{"compound": "P2Te3", "space_group": "Pnma", "method": "LDA", "remark": "doubtful: the gap is so narrow that the bands may be crossed or inverted", "computed lowest direct band-gap energy E_dir [eV]": 0.366}
{"compound": "In4Se3S", "space_group": "R3m", "system": "-2.4% biaxial strain in the (0001) plane", "method": "WC", "computed lowest direct band-gap energy E_dir [eV]": 0.537}
{"compound": "GaAlN2", "space_group": "P3m1", "system": "under biaxial strain of +2.4% in the (0001) plane, other dimensions fixed", "method": "revPBE+D3(BJ)", "computed lowest direct band-gap energy E_dir [eV]": 2.587}
{"compound": "NaAuRe2O8", "space_group": "I-4", "system": "on the lattice of CuAuRe2O8", "method": "LDA+U", "computed lowest direct band-gap energy E_dir [eV]": 1.177}